Computed values

Within r2SCAN on HSE06 geometries, the point defect Nbᵢ in diamond cubic Si (charge +2, spin 3/2, about Td symmetry, nucleus: Si with 4 Si at 2.35 to 2.44 Å and 1 Nb at 2.79 Å, 2.79 Å from the atom with the most spin, mean of 6 alike) (remark: sensitive to the k-mesh; the isotropic part lacks core polarization) is found to have a ²⁹Si a_iso of -4.71 MHz and a silicon-29 dipolar hyperfine coupling constant (A∥ − A_iso)/2 of -4.61 MHz.
Within PBEsol on HSE06 geometries, the point defect Zn_Si in beta-Si₃N₄ (charge -1, spin 1/2, about Cs symmetry, nucleus: Si with 4 N at 1.65 to 1.77 Å, 3.5 Å from the atom with the most spin, mean of 2 alike) (remark: the isotropic part lacks core polarization) is found to have a ²⁹Si a_iso of 3.52 MHz and a silicon-29 dipolar hyperfine coupling constant (A∥ − A_iso)/2 of -0.33 MHz.
The P_Ge–V_Si center in zinc-blende SiGe (an ordered alloy, charge 0, spin 1/2, about Cs symmetry, nucleus: Si with 4 Ge at 2.40 Å, 6.08 Å from the atom with the most spin) was studied in DD-PBE0 on HSE06 geometries (remark: the isotropic part lacks core polarization), where its ²⁹Si a_iso equals -12.1 MHz and its silicon-29 dipolar hyperfine coupling constant (A∥ − A_iso)/2 equals -2.03 MHz.
Al on Si's site in α-quartz SiO2 (P3221) (charge 0, spin 1/2, about C1 symmetry, nucleus: Si with 4 O at 1.60 to 1.62 Å, 3.99 Å from the atom with the most spin) was studied in PBEsol on HSE06 geometries (remark: HSE06, which gave the structure, may spread the hole too far; the isotropic part lacks core polarization), where its ²⁹Si a_iso equals 9.02 MHz and its silicon-29 dipolar hyperfine coupling constant (A∥ − A_iso)/2 equals -0.59 MHz.
Within PBEsol on HSE06 geometries, the point defect W_Si in 4H-SiC (4H polytype, charge +1, spin 1/2, on the quasi-cubic site of Si, about Cs symmetry, nucleus: Si with 4 C at 1.88 to 1.91 Å, 3.17 Å from the atom with the most spin, mean of 2 alike) (remark: the isotropic part lacks core polarization) is found to have a ²⁹Si a_iso of -20.0 MHz and a silicon-29 dipolar hyperfine coupling constant (A∥ − A_iso)/2 of -1.11 MHz.
The point defect V_N in Si₂N₂O (No. 36) (charge +2, spin 1/2, about C1 symmetry, nucleus: Si with 1 O at 1.67 Å and 3 N at 1.71 to 1.72 Å, 5.17 Å from the atom with the most spin) was studied in PBEsol on HSE06 geometries (remark: this charge is never the stable one; the isotropic part lacks core polarization), where its ²⁹Si a_iso equals -10.3 MHz and its silicon-29 dipolar hyperfine coupling constant (A∥ − A_iso)/2 equals -1.18 MHz.
The point defect Si_Hf in HfO₂ (No. 29) (charge -1, spin 1/2, about C1 symmetry, nucleus: Si with 3 O at 1.68 to 1.71 Å, part of the defect and with the most spin) was studied in DD-PBE0 on HSE06 geometries (remark: the electron may be partly the host's own; the isotropic part lacks core polarization), where its ²⁹Si a_iso equals -1769 MHz and its silicon-29 dipolar hyperfine coupling constant (A∥ − A_iso)/2 equals -57.6 MHz.